DFT results

Q: What does r²SCAN + SOC give for Rb3ZnB5O10 (space group P21/c)?
A: The electronic band gap at the r2SCAN+SOC level is 4.85 eV.